Computed values

Compound, Symmetry, System, Method, Remark, Result
RbCdF3, Pm-3m, on the lattice of CsCdF3, DFT (LDA), -, calculated energy gap 2.86 eV
tetragonal RuCuAl₄, "P4/mmm, tetragonal", -, PET-OMAD-S (machine-learned potential), -, wavenumber of the lowest-lying optical phonon at the Brillouin zone centre (negative if imaginary) 114.7 cm-1
2H-Ag, -, -, EAM (force field), without LO-TO splitting, highest optical phonon frequency at Γ 166 cm-1
VS₂, -, 2D sheet, DFT-PBEsol, -, magnetic moment per atom 0.22 Bohr magnetons per atom